Relaxed structures from a DFT study of In on Si's site at the C core of the basal 90° Shockley partial in SiC (P63mc)

They can include metastable forms and reference structures, such as a clean host or a free molecule. Learned potentials proposed many of the starting structures, and made any amorphous part.

The defect in the dipole's cell (C448InSi447, charge -1), relaxed in r2SCAN:
896
Lattice="19.5304 -20.1947 -1.4829 17.7455 20.1947 1.5496 0 0 12.3107" pbc="T T T"
C 7.007 -2.985 -0.084
Si 5.33 -2.256 -0.103
C 19.093 -17.971 -0.038
Si 20.891 -17.347 -0.04
C 20.979 -15.452 -0.014
C 15.687 -15.425 -0.016
Si 17.462 -14.802 -0.011
Si 22.775 -14.828 -0.007
C 17.498 -12.908 0.012
C 22.813 -12.92 0.02
Si 15.736 -12.276 0.013
Si 21.042 -12.287 0.019
Si 26.386 -12.301 0.04
C 10.429 -10.417 0.024
C 15.736 -10.397 0.033
C 21.051 -10.39 0.039
Si 13.963 -9.779 0.033
Si 19.272 -9.76 0.04
Si 24.617 -9.742 0.049
C 8.648 -7.954 0.006
Si 10.42 -7.358 0.039
C 31.812 -5.313 0.026
Si 6.933 -4.854 -0.032
Si 28.179 -4.573 0.036
C 33.733 -2.81 -0.01
C 28.168 -2.599 0.001
Si 31.966 -2.149 -0.025
C 26.394 -10.383 0.05
C 13.941 -7.902 0.052
C 19.25 -7.864 0.061
C 24.613 -7.825 0.065
C 29.973 -7.817 0.051
Si 15.696 -7.259 0.061
Si 21.022 -7.23 0.067
Si 26.398 -7.174 0.066
C 10.411 -5.511 0.064
C 15.646 -5.377 0.086
C 20.969 -5.339 0.089
C 26.383 -5.252 0.08
Si 12.138 -4.82 0.086
Si 17.393 -4.728 0.092
Si 22.738 -4.692 0.096
C 12.082 -2.939 0.135
C 17.281 -2.837 0.116
C 22.622 -2.798 0.126
Si 15.484 -2.219 0.126
Si 20.795 -2.187 0.121
Si 26.225 -2.074 0.133
C 20.582 -0.304 0.14
Si 18.775 0.323 0.131
Si 10.314 -2.417 0.157
C 15.267 -0.336 0.152
Si 13.439 0.282 0.198
Si 24.049 0.37 0.197
C 25.843 -0.219 0.302
C 9.89 -0.599 0.448
C 8.297 -0.568 1.105
C 29.619 -0.194 1.302
C 4.427 -2.886 1.443
Si 7.886 -2.393 1.443
Si 2.707 -2.217 1.447
C 2.914 -0.323 1.407
Si 4.74 0.289 1.362
Si 31.409 0.387 1.423
C 4.886 2.182 1.407
Si 6.724 2.756 1.425
Si 18.24 -17.334 1.504
C 23.651 -15.471 1.528
C 18.325 -15.441 1.525
Si 14.832 -14.777 1.526
Si 20.109 -14.813 1.529
C 14.857 -12.895 1.549
Si 7.766 -7.351 1.538
C 7.778 -5.498 1.522
C 30.997 -2.757 1.528
Si 34.667 -2.185 1.523
Si 29.208 -2.049 1.499
C 34.874 -0.292 1.486
Si 36.678 0.332 1.497
C 10.632 2.01 1.478
C 31.584 2.275 1.496
Si 33.357 2.882 1.509
Si 28.166 3.021 1.525
C 6.816 4.679 1.49
C 28.179 4.868 1.54
Si 29.948 5.451 1.538
C 8.625 7.259 1.536
C 12.21 9.791 1.546
Si 10.43 10.445 1.543
C 15.799 12.311 1.529
C 21.099 12.281 1.533
Si 17.583 12.931 1.526
Si 22.871 12.885 1.534
Si 12.242 12.978 1.527
C 17.642 14.824 1.504
C 22.906 14.759 1.51
Si 14.098 15.486 1.501
Si 19.433 15.451 1.499
C 19.548 17.347 1.466
Si 17.806 17.995 1.467
C 20.15 -12.913 1.553
C 25.488 -12.938 1.575
Si 13.092 -12.272 1.55
Si 18.383 -12.283 1.554
Si 23.714 -12.294 1.565
C 13.088 -10.407 1.568
C 18.388 -10.394 1.575
C 23.723 -10.386 1.583
Si 11.313 -9.807 1.566
Si 16.613 -9.765 1.576
Si 21.942 -9.754 1.583
Si 27.291 -9.741 1.593
C 11.302 -7.947 1.578
C 16.588 -7.877 1.597
C 21.927 -7.849 1.602
C 27.295 -7.811 1.601
Si 13.054 -7.298 1.594
Si 18.352 -7.243 1.603
Si 23.705 -7.207 1.607
Si 29.079 -7.166 1.589
C 13.02 -5.427 1.621
C 18.296 -5.356 1.626
C 23.665 -5.308 1.628
C 29.092 -5.231 1.576
Si 9.541 -4.918 1.606
Si 14.754 -4.754 1.63
Si 20.054 -4.714 1.632
Si 30.923 -4.657 1.562
Si 25.445 -4.644 1.631
C 21.254 2.229 1.648
C 26.432 2.39 1.639
Si 12.323 2.759 1.626
Si 17.707 2.837 1.642
Si 22.99 2.877 1.646
C 12.243 4.676 1.605
C 17.621 4.726 1.612
C 22.924 4.76 1.611
Si 8.628 5.328 1.557
Si 14.021 5.33 1.603
Si 19.382 5.365 1.608
Si 24.665 5.431 1.596
C 13.997 7.243 1.577
C 19.343 7.258 1.583
C 24.645 7.3 1.578
C 29.954 7.319 1.558
Si 12.21 7.877 1.568
Si 17.56 7.879 1.579
Si 22.87 7.894 1.579
Si 28.18 7.921 1.562
C 17.552 9.771 1.557
C 22.857 9.765 1.563
Si 15.776 10.408 1.55
Si 21.089 10.396 1.556
Si 26.397 10.379 1.566
C 9.555 -3.091 1.674
C 14.658 -2.865 1.663
C 19.937 -2.821 1.657
C 25.352 -2.744 1.669
Si 12.873 -2.265 1.683
Si 18.128 -2.202 1.657
Si 23.488 -2.156 1.67
C 17.928 -0.317 1.671
C 23.222 -0.279 1.722
Si 16.113 0.308 1.684
Si 21.422 0.338 1.683
C 15.95 2.201 1.651
C 12.599 -0.393 1.76
Si 10.734 0.185 1.858
Si 26.624 0.545 1.883
Si 7.432 0.19 2.752
Si 28.832 0.549 2.805
C 5.579 -0.391 2.876
C 7.44 2.032 2.949
C 19.094 -17.971 3.041
Si 20.892 -17.347 3.042
Si 6.933 -4.852 3.046
C 7.003 -2.982 2.995
Si 5.317 -2.266 2.974
C 32.234 -0.262 2.975
Si 2.063 0.319 2.957
Si 34.032 0.349 3.02
C 2.223 2.211 2.979
C 34.2 2.239 3.046
C 29.008 2.395 3.042
Si 4.038 2.823 2.973
Si 30.766 2.944 3.043
Si 5.932 5.332 3.03
C 14.974 14.843 3.044
C 20.285 14.804 3.043
Si 22.067 15.418 3.039
Si 16.777 15.465 3.039
C 16.891 17.363 3.012
C 20.979 -15.452 3.065
C 15.687 -15.425 3.061
Si 17.462 -14.802 3.067
Si 22.775 -14.829 3.071
C 17.498 -12.908 3.089
C 22.813 -12.92 3.098
Si 15.736 -12.276 3.091
Si 21.042 -12.287 3.097
Si 26.385 -12.301 3.126
C 10.429 -10.417 3.102
C 15.736 -10.397 3.111
C 21.051 -10.39 3.117
C 26.394 -10.383 3.129
Si 13.963 -9.779 3.111
Si 19.272 -9.76 3.118
Si 24.617 -9.742 3.126
C 8.648 -7.954 3.083
C 13.942 -7.902 3.13
C 19.25 -7.864 3.139
C 24.613 -7.825 3.142
C 29.973 -7.817 3.129
Si 10.42 -7.357 3.116
Si 15.697 -7.26 3.139
Si 21.022 -7.231 3.144
Si 26.398 -7.174 3.144
C 10.413 -5.511 3.142
C 31.812 -5.313 3.104
Si 28.179 -4.573 3.113
C 33.733 -2.81 3.068
C 28.168 -2.599 3.078
Si 31.966 -2.149 3.053
C 14.941 4.71 3.149
C 25.547 4.831 3.136
C 30.812 4.816 3.071
C 9.529 4.857 3.107
Si 11.322 5.335 3.129
Si 16.711 5.352 3.145
Si 22.033 5.381 3.146
Si 27.301 5.466 3.09
C 11.332 7.258 3.11
C 16.675 7.252 3.121
C 21.998 7.267 3.122
C 27.296 7.326 3.1
Si 9.531 7.868 3.093
Si 14.886 7.872 3.114
Si 20.221 7.883 3.119
Si 25.521 7.912 3.113
C 9.537 9.799 3.082
C 14.883 9.775 3.093
C 20.208 9.766 3.098
C 25.511 9.771 3.106
Si 13.105 10.421 3.086
Si 18.438 10.403 3.092
Si 23.738 10.385 3.099
C 13.127 12.334 3.069
C 18.457 12.298 3.069
C 23.739 12.257 3.079
Si 14.919 12.946 3.065
Si 20.233 12.917 3.068
C 15.647 -5.379 3.164
C 20.969 -5.339 3.166
C 26.383 -5.252 3.158
Si 12.138 -4.818 3.164
Si 17.393 -4.728 3.17
Si 22.737 -4.692 3.174
C 12.087 -2.937 3.213
C 17.282 -2.837 3.194
C 22.622 -2.798 3.204
Si 10.323 -2.396 3.238
Si 15.485 -2.22 3.204
Si 20.795 -2.187 3.198
Si 26.225 -2.074 3.21
C 15.266 -0.337 3.232
C 20.581 -0.304 3.218
Si 18.774 0.322 3.209
C 13.257 2.164 3.203
C 18.614 2.215 3.185
C 23.87 2.26 3.191
In 9.511 2.672 3.189
Si 15.023 2.814 3.185
Si 20.362 2.851 3.181
Si 25.571 2.97 3.175
C 20.28 4.737 3.152
Si 13.433 0.273 3.278
Si 24.049 0.369 3.274
C 25.843 -0.219 3.379
C 9.911 -0.56 3.539
C 8.31 -0.553 4.172
C 29.62 -0.194 4.379
Si 4.742 0.289 4.444
C 4.428 -2.884 4.528
Si 7.891 -2.386 4.518
Si 2.707 -2.217 4.528
C 2.915 -0.323 4.49
Si 31.409 0.387 4.501
C 4.889 2.181 4.521
Si 6.729 2.752 4.509
C 19.548 17.346 4.545
Si 17.807 17.994 4.546
C 17.997 19.89 4.519
Si 18.239 -17.333 4.582
C 23.651 -15.471 4.608
C 18.325 -15.441 4.603
Si 14.832 -14.777 4.604
Si 20.109 -14.813 4.607
C 14.856 -12.894 4.626
C 20.149 -12.913 4.631
Si 13.092 -12.272 4.628
Si 18.383 -12.283 4.632
Si 23.712 -12.296 4.644
C 13.088 -10.407 4.646
Si 11.313 -9.807 4.644
Si 7.767 -7.35 4.616
C 7.779 -5.497 4.599
Si 30.923 -4.657 4.64
C 30.997 -2.757 4.606
Si 34.667 -2.185 4.601
Si 29.208 -2.049 4.577
C 34.874 -0.291 4.564
Si 36.678 0.332 4.576
C 31.584 2.275 4.574
Si 33.357 2.882 4.587
Si 28.166 3.021 4.602
C 6.817 4.676 4.566
C 28.179 4.869 4.618
Si 8.627 5.328 4.634
Si 29.948 5.451 4.615
C 8.624 7.259 4.649
C 29.954 7.319 4.636
Si 12.21 7.877 4.647
Si 28.18 7.921 4.64
C 12.21 9.791 4.631
C 17.551 9.771 4.634
C 22.857 9.765 4.64
Si 10.43 10.444 4.621
Si 15.776 10.407 4.628
Si 21.089 10.396 4.634
Si 26.397 10.38 4.644
C 15.799 12.311 4.607
C 21.099 12.282 4.611
Si 17.583 12.931 4.604
Si 22.871 12.886 4.613
Si 12.242 12.978 4.606
C 17.642 14.824 4.582
C 22.906 14.76 4.588
Si 19.433 15.45 4.577
Si 14.098 15.486 4.579
C 25.484 -12.943 4.654
C 18.388 -10.394 4.653
C 23.724 -10.387 4.66
Si 16.613 -9.765 4.654
Si 21.942 -9.755 4.661
Si 27.291 -9.742 4.671
C 11.302 -7.948 4.655
C 16.588 -7.877 4.675
C 21.927 -7.85 4.68
C 27.296 -7.812 4.679
Si 13.054 -7.298 4.671
Si 18.352 -7.243 4.681
Si 23.706 -7.208 4.685
Si 29.08 -7.167 4.667
C 13.02 -5.427 4.699
C 18.296 -5.356 4.704
C 23.665 -5.308 4.706
C 29.092 -5.231 4.654
Si 9.542 -4.915 4.68
Si 14.755 -4.755 4.708
Si 20.054 -4.714 4.71
Si 25.445 -4.644 4.709
C 9.557 -3.087 4.746
C 14.66 -2.867 4.742
C 19.937 -2.822 4.735
C 25.352 -2.744 4.746
Si 18.128 -2.202 4.735
Si 23.488 -2.156 4.747
C 17.928 -0.318 4.75
C 15.951 2.201 4.73
C 21.254 2.229 4.725
C 26.432 2.39 4.716
Si 17.708 2.836 4.719
Si 22.99 2.877 4.724
C 12.241 4.672 4.68
C 17.621 4.726 4.69
C 22.924 4.76 4.689
Si 14.02 5.329 4.681
Si 19.382 5.365 4.685
Si 24.665 5.431 4.674
C 13.997 7.242 4.657
C 19.343 7.258 4.661
C 24.645 7.3 4.655
Si 17.56 7.879 4.656
Si 22.87 7.894 4.657
Si 12.877 -2.268 4.763
C 12.604 -0.4 4.848
C 23.222 -0.279 4.8
Si 16.113 0.308 4.762
Si 21.422 0.338 4.761
Si 12.338 2.755 4.759
C 10.652 2.011 4.923
Si 10.741 0.163 5.003
Si 26.624 0.545 4.961
Si 7.499 0.208 5.82
Si 28.832 0.549 5.883
Si 5.331 -2.254 6.05
C 5.615 -0.362 5.95
Si 2.064 0.32 6.037
C 7.685 2.103 6.036
C 19.093 -17.97 6.12
Si 20.89 -17.345 6.121
C 20.979 -15.45 6.143
C 15.687 -15.425 6.139
Si 17.461 -14.801 6.144
Si 22.775 -14.827 6.149
Si 6.934 -4.853 6.122
C 7.009 -2.982 6.07
C 33.733 -2.81 6.146
Si 31.966 -2.149 6.131
C 32.234 -0.262 6.053
Si 34.032 0.349 6.098
C 2.22 2.212 6.064
C 34.2 2.239 6.124
C 29.008 2.395 6.119
Si 4.033 2.824 6.059
Si 30.766 2.944 6.121
C 30.811 4.816 6.149
Si 5.931 5.329 6.105
C 13.127 12.334 6.148
C 18.457 12.298 6.147
Si 14.92 12.946 6.143
Si 20.233 12.917 6.145
C 14.975 14.843 6.122
C 20.286 14.804 6.122
Si 22.067 15.419 6.12
Si 16.777 15.465 6.117
C 16.891 17.363 6.091
C 17.498 -12.908 6.167
C 22.812 -12.92 6.177
Si 15.736 -12.276 6.169
Si 21.041 -12.286 6.175
Si 26.389 -12.316 6.199
C 10.429 -10.417 6.179
C 15.736 -10.397 6.188
C 21.051 -10.39 6.195
C 26.399 -10.393 6.206
Si 13.963 -9.779 6.189
Si 19.272 -9.76 6.196
Si 24.62 -9.747 6.204
C 8.648 -7.954 6.161
C 13.941 -7.902 6.208
C 19.25 -7.864 6.217
C 24.615 -7.828 6.22
C 29.974 -7.818 6.207
Si 10.42 -7.357 6.193
Si 15.696 -7.259 6.217
Si 21.022 -7.231 6.222
Si 26.399 -7.175 6.221
C 10.411 -5.511 6.218
C 15.646 -5.378 6.243
C 20.969 -5.339 6.244
C 26.383 -5.253 6.236
C 31.812 -5.313 6.182
Si 12.139 -4.821 6.242
Si 17.393 -4.728 6.248
Si 28.179 -4.573 6.191
C 28.168 -2.599 6.156
Si 9.576 2.677 6.248
C 9.532 4.627 6.19
C 14.945 4.711 6.228
C 20.281 4.737 6.229
C 25.547 4.831 6.214
Si 11.322 5.295 6.205
Si 16.714 5.354 6.223
Si 22.033 5.381 6.223
Si 27.302 5.466 6.168
C 11.311 7.227 6.185
C 16.676 7.253 6.199
C 21.998 7.267 6.2
C 27.296 7.326 6.177
Si 9.529 7.879 6.175
Si 14.886 7.872 6.192
Si 20.221 7.883 6.197
Si 25.521 7.912 6.19
C 9.539 9.802 6.164
C 14.884 9.774 6.171
C 20.208 9.767 6.176
C 25.511 9.771 6.184
Si 13.106 10.422 6.166
Si 18.438 10.403 6.17
Si 23.738 10.385 6.176
C 23.739 12.257 6.157
Si 22.738 -4.692 6.251
C 12.085 -2.94 6.292
C 17.282 -2.837 6.273
C 22.622 -2.799 6.282
Si 10.319 -2.416 6.321
Si 15.486 -2.22 6.283
Si 20.795 -2.187 6.276
Si 26.225 -2.074 6.288
C 15.27 -0.338 6.312
C 20.582 -0.304 6.296
Si 18.775 0.322 6.287
C 13.295 2.17 6.3
C 18.614 2.215 6.263
C 23.87 2.26 6.269
Si 15.044 2.818 6.274
Si 20.362 2.851 6.259
Si 25.572 2.97 6.253
Si 13.444 0.277 6.358
Si 24.049 0.37 6.352
C 25.843 -0.219 6.457
C 9.9 -0.594 6.624
C 8.308 -0.566 7.256
C 29.619 -0.193 7.457
Si 4.758 0.293 7.517
C 4.434 -2.877 7.602
Si 7.888 -2.394 7.598
Si 2.711 -2.214 7.604
C 2.926 -0.319 7.564
C 34.874 -0.291 7.642
Si 31.409 0.387 7.578
C 4.931 2.184 7.582
Si 6.78 2.765 7.585
C 6.82 4.677 7.645
C 19.548 17.347 7.624
Si 17.807 17.995 7.624
C 17.998 19.89 7.598
Si 18.236 -17.332 7.659
C 23.654 -15.47 7.683
C 18.324 -15.441 7.68
Si 14.832 -14.777 7.682
Si 20.107 -14.811 7.684
C 14.856 -12.894 7.704
C 20.148 -12.912 7.709
C 25.487 -12.944 7.73
Si 13.092 -12.272 7.706
Si 18.382 -12.283 7.71
Si 23.713 -12.295 7.721
C 13.088 -10.407 7.723
C 18.387 -10.394 7.73
C 23.725 -10.388 7.738
Si 11.313 -9.807 7.721
Si 16.613 -9.765 7.732
Si 21.943 -9.755 7.738
Si 27.292 -9.746 7.748
C 11.302 -7.948 7.732
Si 7.766 -7.352 7.693
Si 13.054 -7.299 7.749
Si 29.08 -7.167 7.744
C 7.777 -5.499 7.677
C 29.091 -5.231 7.731
Si 30.923 -4.657 7.717
C 30.997 -2.757 7.683
Si 34.667 -2.185 7.678
Si 29.207 -2.049 7.654
Si 36.678 0.333 7.654
C 31.583 2.275 7.652
Si 33.356 2.882 7.664
Si 28.166 3.021 7.68
C 28.179 4.869 7.696
Si 8.632 5.284 7.71
Si 29.948 5.451 7.693
C 8.636 7.223 7.71
C 13.994 7.24 7.734
C 19.343 7.258 7.739
C 24.645 7.3 7.733
C 29.954 7.319 7.714
Si 12.204 7.864 7.723
Si 17.561 7.879 7.734
Si 22.87 7.894 7.735
Si 28.18 7.921 7.718
C 12.208 9.782 7.706
C 17.552 9.771 7.712
C 22.857 9.765 7.718
Si 10.431 10.444 7.7
Si 15.777 10.407 7.706
Si 21.089 10.396 7.711
Si 26.397 10.379 7.721
C 15.8 12.311 7.685
C 21.099 12.282 7.689
Si 17.584 12.931 7.682
Si 22.871 12.886 7.69
Si 12.242 12.978 7.684
C 17.642 14.824 7.66
C 22.907 14.76 7.667
Si 14.098 15.486 7.657
Si 19.433 15.451 7.655
C 16.588 -7.876 7.753
C 21.928 -7.85 7.757
C 27.296 -7.815 7.756
Si 18.352 -7.243 7.759
Si 23.707 -7.209 7.762
C 13.02 -5.427 7.777
C 18.296 -5.356 7.782
C 23.665 -5.309 7.783
Si 9.54 -4.923 7.76
Si 14.752 -4.752 7.786
Si 20.054 -4.714 7.788
Si 25.445 -4.644 7.786
C 9.553 -3.098 7.828
C 14.654 -2.861 7.819
C 19.937 -2.822 7.813
C 25.352 -2.744 7.824
Si 12.867 -2.26 7.839
Si 18.129 -2.202 7.813
Si 23.488 -2.156 7.825
C 17.93 -0.318 7.828
Si 16.116 0.309 7.842
Si 21.423 0.338 7.839
C 10.515 2.082 7.839
C 15.961 2.201 7.814
C 21.256 2.229 7.802
C 26.432 2.39 7.794
Si 12.314 2.763 7.808
Si 17.714 2.837 7.8
Si 22.991 2.877 7.801
C 12.241 4.671 7.759
C 17.622 4.727 7.768
C 22.925 4.761 7.766
Si 14.023 5.329 7.758
Si 19.384 5.365 7.763
Si 24.666 5.431 7.751
C 12.584 -0.379 7.922
C 23.223 -0.279 7.877
Si 26.624 0.545 8.039
Si 10.704 0.184 8.056
Si 7.495 0.206 8.902
C 5.616 -0.361 9.03
Si 28.832 0.549 8.961
C 7.007 -2.983 9.15
Si 5.331 -2.254 9.129
C 32.233 -0.262 9.131
Si 2.07 0.321 9.111
C 7.682 2.104 9.12
C 2.233 2.213 9.134
Si 4.053 2.825 9.128
C 19.092 -17.97 9.193
Si 20.89 -17.345 9.191
C 20.978 -15.45 9.218
C 15.687 -15.425 9.217
Si 17.461 -14.801 9.222
Si 22.774 -14.826 9.225
C 17.498 -12.908 9.245
Si 15.736 -12.276 9.246
C 8.648 -7.955 9.239
Si 6.933 -4.854 9.201
C 33.733 -2.81 9.223
C 28.168 -2.599 9.234
Si 31.965 -2.149 9.208
Si 34.031 0.349 9.175
C 34.198 2.24 9.201
C 29.008 2.395 9.197
Si 30.766 2.944 9.198
C 30.811 4.816 9.226
Si 5.932 5.33 9.186
Si 27.302 5.466 9.246
Si 9.531 7.865 9.249
C 9.538 9.793 9.237
C 14.884 9.773 9.248
Si 13.106 10.418 9.241
Si 18.439 10.403 9.247
C 13.127 12.332 9.224
C 18.458 12.299 9.225
C 23.738 12.256 9.235
Si 14.92 12.945 9.22
Si 20.234 12.918 9.223
C 14.974 14.842 9.199
C 20.288 14.806 9.199
Si 22.069 15.422 9.196
Si 16.777 15.465 9.195
C 16.891 17.363 9.168
C 22.811 -12.919 9.252
Si 21.041 -12.286 9.252
Si 26.389 -12.315 9.277
C 10.429 -10.417 9.257
C 15.735 -10.397 9.266
C 21.051 -10.39 9.272
C 26.399 -10.393 9.284
Si 13.963 -9.779 9.266
Si 19.272 -9.76 9.273
Si 24.62 -9.747 9.282
C 13.941 -7.902 9.286
C 19.25 -7.864 9.294
C 24.615 -7.828 9.298
C 29.974 -7.818 9.283
Si 10.421 -7.359 9.272
Si 15.696 -7.259 9.295
Si 21.022 -7.231 9.3
Si 26.399 -7.175 9.299
C 10.413 -5.514 9.296
C 15.645 -5.376 9.32
C 20.969 -5.339 9.322
C 26.383 -5.253 9.313
C 31.812 -5.313 9.259
Si 12.138 -4.819 9.319
Si 17.392 -4.727 9.325
Si 22.738 -4.692 9.329
Si 28.179 -4.573 9.269
C 18.621 2.215 9.341
C 23.87 2.26 9.347
Si 9.549 2.691 9.303
Si 15.03 2.816 9.342
Si 20.366 2.851 9.337
Si 25.572 2.97 9.331
C 9.528 4.629 9.273
C 14.942 4.71 9.305
C 20.282 4.738 9.307
C 25.547 4.831 9.291
Si 11.322 5.293 9.288
Si 16.713 5.353 9.301
Si 22.034 5.382 9.301
C 11.312 7.222 9.265
C 16.674 7.252 9.276
C 21.999 7.267 9.277
C 27.296 7.326 9.255
Si 14.885 7.872 9.27
Si 20.222 7.883 9.274
Si 25.521 7.912 9.268
C 20.209 9.767 9.254
C 25.511 9.771 9.261
Si 23.738 10.385 9.254
C 12.083 -2.936 9.368
C 17.28 -2.836 9.35
C 22.623 -2.799 9.359
Si 10.317 -2.411 9.393
Si 15.482 -2.218 9.36
Si 20.796 -2.187 9.354
Si 26.225 -2.074 9.366
C 15.262 -0.334 9.388
C 20.583 -0.304 9.374
Si 13.431 0.279 9.435
Si 18.778 0.323 9.364
Si 24.049 0.37 9.43
C 13.259 2.17 9.358
C 25.843 -0.219 9.535
C 9.897 -0.581 9.69
C 8.306 -0.563 10.335
C 29.619 -0.194 10.535
C 2.925 -0.319 10.642
Si 4.756 0.293 10.597
Si 18.239 -17.333 10.736
C 4.433 -2.878 10.679
Si 7.888 -2.393 10.676
Si 2.711 -2.214 10.682
Si 29.207 -2.049 10.732
C 34.874 -0.291 10.718
Si 36.677 0.333 10.729
Si 31.409 0.387 10.656
C 4.93 2.183 10.659
C 31.583 2.275 10.73
Si 6.779 2.765 10.672
Si 33.356 2.882 10.742
C 6.819 4.677 10.725
C 17.643 14.824 10.737
C 22.906 14.761 10.744
Si 14.098 15.486 10.734
Si 19.434 15.452 10.732
C 19.551 17.348 10.7
Si 17.808 17.995 10.701
C 18.001 19.891 10.674
C 23.65 -15.47 10.758
C 18.325 -15.441 10.757
Si 14.832 -14.777 10.759
Si 20.109 -14.812 10.762
C 14.856 -12.895 10.782
C 20.149 -12.913 10.786
C 25.484 -12.941 10.806
Si 13.092 -12.272 10.784
Si 18.383 -12.283 10.788
Si 23.711 -12.295 10.798
C 13.088 -10.407 10.801
C 18.388 -10.394 10.808
C 23.723 -10.386 10.816
Si 11.313 -9.807 10.799
Si 16.613 -9.765 10.809
Si 21.942 -9.754 10.816
Si 27.291 -9.742 10.826
C 11.302 -7.948 10.811
C 16.588 -7.876 10.83
C 21.927 -7.85 10.835
C 27.295 -7.812 10.834
Si 7.766 -7.353 10.771
Si 13.054 -7.298 10.827
Si 18.352 -7.243 10.836
Si 23.706 -7.208 10.84
Si 29.08 -7.167 10.821
C 7.777 -5.5 10.754
C 29.092 -5.231 10.809
Si 9.54 -4.922 10.835
Si 30.923 -4.657 10.795
C 30.997 -2.757 10.761
Si 34.667 -2.185 10.755
Si 28.166 3.021 10.758
C 12.241 4.673 10.838
C 17.622 4.727 10.845
C 22.925 4.761 10.844
C 28.179 4.869 10.773
Si 8.631 5.285 10.797
Si 14.023 5.329 10.837
Si 19.384 5.365 10.841
Si 24.666 5.431 10.829
Si 29.948 5.451 10.771
C 8.636 7.224 10.786
C 13.994 7.241 10.811
C 19.343 7.258 10.816
C 24.645 7.3 10.811
C 29.954 7.319 10.791
Si 12.204 7.865 10.803
Si 17.561 7.879 10.811
Si 22.87 7.894 10.813
Si 28.18 7.921 10.795
C 12.208 9.783 10.782
C 17.552 9.771 10.789
C 22.857 9.765 10.796
Si 10.431 10.444 10.774
Si 15.777 10.408 10.783
Si 21.089 10.396 10.789
Si 26.397 10.379 10.799
C 15.8 12.311 10.762
C 21.099 12.282 10.767
Si 17.584 12.931 10.759
Si 22.871 12.886 10.768
Si 12.242 12.978 10.76
C 13.019 -5.427 10.854
C 18.296 -5.356 10.859
C 23.665 -5.308 10.861
Si 14.751 -4.752 10.864
Si 20.054 -4.714 10.865
Si 25.445 -4.644 10.864
C 9.554 -3.097 10.9
C 14.652 -2.861 10.897
C 19.937 -2.821 10.889
C 25.352 -2.744 10.902
Si 12.865 -2.258 10.918
Si 18.128 -2.202 10.89
Si 23.488 -2.156 10.903
C 17.929 -0.317 10.904
Si 16.115 0.309 10.916
Si 21.423 0.338 10.917
C 10.509 2.086 10.86
C 15.959 2.202 10.88
C 21.256 2.229 10.881
C 26.432 2.39 10.872
Si 12.311 2.765 10.882
Si 17.713 2.837 10.872
Si 22.991 2.877 10.88
C 12.581 -0.377 11
C 23.223 -0.279 10.955
Si 10.7 0.188 11.131
Si 26.624 0.545 11.116
Si 7.491 0.207 11.986
Si 28.832 0.549 12.038
C 5.611 -0.363 12.109
C 32.234 -0.262 12.208
Si 2.063 0.32 12.187
C 7.681 2.103 12.201
C 2.218 2.212 12.204
Si 4.03 2.825 12.197
C 16.891 17.363 12.245
Si 34.032 0.349 12.252
C 34.2 2.239 12.278
C 29.008 2.395 12.275
Si 30.766 2.944 12.276
C 30.811 4.816 12.304
Si 5.93 5.332 12.267
Si 27.302 5.466 12.323
C 11.311 7.229 12.345
C 27.296 7.326 12.333
Si 9.529 7.879 12.322
Si 14.887 7.872 12.347
Si 25.521 7.912 12.346
C 9.539 9.803 12.311
C 14.884 9.775 12.325
C 20.208 9.767 12.331
C 25.511 9.771 12.339
Si 13.106 10.422 12.317
Si 18.438 10.403 12.325
Si 23.738 10.384 12.332
C 13.127 12.334 12.3
C 18.457 12.299 12.302
C 23.739 12.256 12.312
Si 14.92 12.946 12.297
Si 20.234 12.918 12.301
C 14.975 14.843 12.277
C 20.287 14.806 12.276
Si 22.069 15.421 12.273
Si 16.777 15.465 12.272
C 13.289 2.174 12.418
C 18.614 2.215 12.418
C 23.87 2.26 12.425
Si 9.572 2.679 12.366
Si 15.04 2.819 12.41
Si 20.362 2.851 12.414
Si 25.572 2.97 12.409
C 9.531 4.63 12.354
C 14.946 4.713 12.381
C 20.281 4.737 12.385
C 25.548 4.832 12.369
Si 11.321 5.297 12.37
Si 16.714 5.354 12.378
Si 22.033 5.381 12.379
C 16.676 7.254 12.353
C 21.998 7.267 12.355
Si 20.221 7.883 12.352
C 17.997 19.89 13.75
